We ran r²SCAN+rVV10 on CuFeAsI [R-3m, #166] and found that its calculated bandgap energy is 0.26 eV.
We ran r2SCAN meta-GGA on Ru2ZnO5 [Cmcm, #63] and found that its calculated bandgap energy is 0.14 eV.
We ran r2SCAN meta-GGA on Ge5SiO12 [P-1, #2] and found that its calculated bandgap energy is 3.30 eV.
When In3Te4I [C2] is calculated with r²SCAN+rVV10, the calculated bandgap energy is 1.28 eV.
When Li5Fe3Zr2Ti2O15 [C2/c] is calculated with HSE06 hybrid DFT, the calculated bandgap energy is 3.15 eV.
We ran r2SCAN meta-GGA on Ta3Ge [Pnma, #62] (spin polarisation off) and found that its calculated bandgap energy is 0.00 eV. As measured, Ta3Ge (A15 (Cr3Si type), Pm-3n) has a band gap of 0 eV (a metal, no gap).
We ran r2SCAN meta-GGA on Ag4Ba2O3 [Immm, #71] and found that its calculated bandgap energy is 0.00 eV.
When Ca3Co5Al2Si5 [Pmm2] is calculated with r2SCAN meta-GGA, the calculated bandgap energy is 0.00 eV.
We ran r²SCAN+U+rVV10 on ZrFeF7 [C2/m, #12] and found that its calculated bandgap energy is 4.10 eV.
We ran r2SCAN meta-GGA on SnYSrSb3 [Cmcm, #63] and found that its calculated bandgap energy is 0.00 eV.
When Zr3Be3Si2B [Cmcm] is calculated with r2SCAN meta-GGA, the calculated bandgap energy is 0.00 eV.
When BeMnSiO5H [P2_1/c, #14] is calculated with HSE06 hybrid DFT, the calculated bandgap energy is 3.84 eV.